Simulation summary

With DFT (PBEsol), we obtain for orthorhombic LaNbO4 (Cmmm, #65) a hole mass (harmonic mean over directions) of 1.301 m_e. Calculations on CsLuS2O8 (C2/m) (+1.5% biaxial strain in the (100) plane) with DFT (r2SCAN) (remark: doubtful) yield a hole mass (harmonic mean over directions) of 3.711 m_e. Calculations on ScAgBr4 (P2/m) with GLLB-SC yield a hole mass (harmonic mean over directions) of 1.060 m_e. Calculations on orthorhombic Mg3GeO4 (Cmmm, #65) with DFT (PBE) (remark: doubtful) yield a hole mass (harmonic mean over directions) of 1.192 m_e. Calculations on 10H-SiC (P3m1) (+2% uniaxial strain along [1-100], other dimensions held) with DFT (r2SCAN) yield a hole mass (harmonic mean over directions) of 0.555 m_e, an energy relative to the unstrained cell of 6.524 meV/atom and a uniaxial stress, positive in tension of 10.09 GPa. Measurements on unstrained SiC (phase not stated) find a hole mass of 1 m_e. With DFT (PBE), we obtain for cubic perovskite LaAlO3 (uniaxial [110] strain of -3%) (remark: doubtful) a hole mass (harmonic mean over directions) of 0.924 m_e. Calculations on InGaAlP3 (P3m1) (+2.25% biaxial strain in the (11-20) plane) with DFT (PBEsol) yield a hole mass (harmonic mean over directions) of 0.253 m_e, an energy relative to the unstrained cell of 10.66 meV/atom and a mean in-plane stress, positive in tension of 3.450 GPa. Calculations on tetragonal ZnGa2Se4 (I-4, #82) (lattice fixed to that of CdGa2Se4) with DFT-LDA yield a hole mass (harmonic mean over directions) of 0.372 m_e. Calculations on cubic RbGeI3 (lattice fixed to that of CsGeI3) with DFT (r2SCAN) yield a hole mass (harmonic mean over directions) of 0.051 m_e. Calculations on orthorhombic CuScSiO4 (I212121, #24) (under 3 GPa) with rSCAN yield a hole mass (harmonic mean over directions) of 3.363 m_e. Calculations on tetragonal GaAl2SbAs2 (I-4m2, #119) (under 2 GPa) with r2SCAN+D3(BJ) yield a hole mass (harmonic mean over directions) of 0.208 m_e. Calculations on cubic BAs (F-43m, #216) (under 3 GPa) with DFT (PBEsol) yield a hole mass (harmonic mean over directions) of 0.231 m_e. With DFT (PBE), we obtain for triclinic InAl2Sb3 (P1, #1) (remark: doubtful: it relaxed to a cell whose proportions differ from the given one's by over 8%) a hole mass (harmonic mean over directions) of 0.092 m_e. With DFT (PBE), we obtain for monoclinic SrMn2O4 (C2/c, #15) (uniaxial [100] strain of +1.5%, laterally clamped) (remark: doubtful) a hole mass (harmonic mean over directions) of 2.390 m_e. With DFT (PBE), we obtain for hexagonal NaLiS2 (P63/mmc, #194) (uniaxial [1-100] strain of -1.6%) a hole mass (harmonic mean over directions) of 0.708 m_e. With DFT (PBEsol), we obtain for spinel Sn3N4 (Fd-3m) (at 6 GPa) (remark: doubtful) a hole mass (harmonic mean over directions) of 0.793 m_e. Calculations on Ag5PS4Cl2 (Amm2) (+0.8% biaxial strain in the (010) plane) with DFT (PBE) yield a hole mass (harmonic mean over directions) of 1.416 m_e, an energy relative to the unstrained cell of 0.389 meV/atom and a mean in-plane stress, positive in tension of 0.419 GPa. With DFT-LDA, we obtain for rhombohedral La2ZnTiO6 (R-3, #148) (remark: doubtful) a hole mass (harmonic mean over directions) of 0.893 m_e. With DFT (PBE), we obtain for monoclinic MgCdZn2O4 (Pm, #6) (+1% (100) biaxial strain) (remark: doubtful) a hole mass (harmonic mean over directions) of 0.486 m_e. With DFT (PBE), we obtain for Al6PAs5 (P3m1) a hole mass (harmonic mean over directions) of 0.298 m_e. With DFT-LDA, we obtain for rhombohedral B2NP (R3m, #160) (remark: doubtful: the gap is so narrow that the bands may be inverted) a hole mass (harmonic mean over directions) of 0.306 m_e. Calculations on hexagonal Ga2PCl (P-6m2, #187) with DFT (PBE) yield a hole mass (harmonic mean over directions) of 1.030 m_e. Calculations on monoclinic GeZn2O3 (Cm, #8) with r2SCAN+rVV10 yield a hole mass (harmonic mean over directions) of 1.669 m_e. Calculations on orthorhombic In2AlN3 (Immm, #71) with mBJ yield a hole mass (harmonic mean over directions) of 0.623 m_e. Calculations on orthorhombic InAl3P2As2 (Pmm2, #25) (uniaxial [100] strain of +1.6%) with DFT (PBE) yield a hole mass (harmonic mean over directions) of 0.242 m_e, an energy relative to the unstrained cell of 1.872 meV/atom and a uniaxial stress, positive in tension of 1.603 GPa. With DFT (PBE), we obtain for an ultrathin sheet of Ga6Se5S (remark: doubtful) a hole mass (harmonic mean over directions) of 2.867 m_e. Calculations on rhombohedral ScSbSe2Te (R3m, #160) with PBE+D3(BJ) (remark: doubtful: the gap is so narrow that the bands may be inverted) yield a hole mass (harmonic mean over directions) of 0.188 m_e. Calculations on Y6InGaN8 (C2/m) with DFT (PBE) yield a hole mass (harmonic mean over directions) of 0.643 m_e. Calculations on tetragonal Pb3SnTi2O9 (P4/mmm, #123) with DFT (PBEsol) (remark: doubtful) yield a hole mass (harmonic mean over directions) of 0.472 m_e. Calculations on an ultrathin sheet of SnBiSbTe4 (strained +3% along both in-plane axes) with WC yield a hole mass (harmonic mean over directions) of 0.388 m_e, an energy relative to the unstrained cell of 12.34 meV/atom and a mean in-plane stress, positive in tension of 2.719 N/m. With DFT-LDA, we obtain for Ga2AlN3 (P3m1) (+2.4% uniaxial strain along [11-20], other dimensions held) a hole mass (harmonic mean over directions) of 0.630 m_e, an energy relative to the unstrained cell of 7.052 meV/atom and a uniaxial stress, positive in tension of 8.578 GPa. Calculations on trigonal MgSiN2 (P3m1, #156) with DFT (PBE) (remark: doubtful) yield a hole mass (harmonic mean over directions) of 0.974 m_e.